[r²SCAN] (N2)_i in amorphous In–Ga–Zn–O (In:Ga:Zn = 3:2:1), site beside a cavity, molecular N2 when q = 0, metal-bonded through only one N, N–Zn bond length 2.43 Å, n-type limit with EF at the CBM, vs. N2 gas (remark: a learned potential made the glass; not checked against measurements; without dispersion; one site in one model): formation energy (charge 0) = 1.21 eV
[optB88-vdW//rev-vdW-DF2] CH adsorbed on Ru(0001) precovered with 3.9 N per nm², 1.02 nm² cell (remark: the same calculation in rev-vdW-DF2 missed its lab check on clean surfaces; the search may have missed a lower arrangement of the layer): formation energy (against CH4(g) and H2(g)) = 1.03 eV, change in adsorption energy from the clean surface (positive if weaker) = 0.55 eV
[r²SCAN+rVV10//rev-vdW-DF2] C_ad on the Co/Si-terminated (110) facet of CoSi2 (remark: the same calculation in rev-vdW-DF2 missed its lab check): formation energy (against CH4(g) and H2(g)) = 2.24 eV
[optB88-vdW//rev-vdW-DF2] SiHCl2 adsorbed on the Si-terminated (112) surface of tetragonal MoSi2 (remark: the same calculation in rev-vdW-DF2 missed its lab check; some starts fell apart, so it may be short-lived): formation energy (against HCl(g), SiH4(g) and H2(g)) = -2.72 eV
[r²SCAN+rVV10//rev-vdW-DF2] CH3N(CH3)CH2CHN(CH2)CH3 adsorbed on the Al/Co-terminated CoAl(110) surface (remark: the same calculation in rev-vdW-DF2 missed its lab check; the slab's lower magnetic state isn't used): formation energy (against CH4(g), NH3(g) and H2(g)) = 5.47 eV
[optB88-vdW//rev-vdW-DF2] Ti(NH2)I4 adsorbed on the N/Ti-terminated TiN(100) surface (remark: the same calculation in rev-vdW-DF2 missed its lab check): formation energy (against Ti(s), HI(g), NH3(g) and H2(g)) = -9.07 eV
[optB88-vdW//rev-vdW-DF2] CH2CHC(C)O adsorbate on Mo(321) (remark: the same calculation in rev-vdW-DF2 missed its lab check): formation energy (against CH4(g), H2O(g) and H2(g)) = 2.22 eV
[HSE06 (relaxed in HSE06)] nitrogen substituting for oxygen in amorphous indium gallium zinc oxide (In:Ga:Zn = 1:4:1), for EF at the conduction band minimum and ½N2 and ½O2 reservoirs, at the oxygen site formerly bound to gallium at 1.83, 1.87 and 1.97 Å (remark: a learned potential made the glass; not checked against measurements, and a related check on crystals missed; one site in one model): formation energy (charge +1) = 6.19 eV, formation energy (charge 0) = 4.88 eV, formation energy (charge -1) = 3.50 eV